First-principles data

Calculations on CsReF6 (R-3) with r2SCAN yield an average net Bader charge per Cs atom of 0.96 e, an average net Bader charge per Re atom of 2.93 e and an average net Bader charge per F atom of -0.65 e.

With r2SCAN+U, we obtain for Ca2Fe3O8 (P-1) an average net Bader charge per Ca atom of 1.63 e, an average net Bader charge per Fe atom of 1.95 e and an average net Bader charge per O atom of -1.14 e.

Calculations on BaCoIrGe2 (I-4m2) with r2SCAN yield an average net Bader charge per Ba atom of 1.29 e, an average net Bader charge per Co atom of -0.01 e, an average net Bader charge per Ir atom of -0.96 e and an average net Bader charge per Ge atom of -0.16 e.

Calculations on MgZrAl (P-62m) with r2SCAN yield an average net Bader charge per Mg atom of 1.47 e, an average net Bader charge per Zr atom of 0.59 e and an average net Bader charge per Al atom of -2.06 e.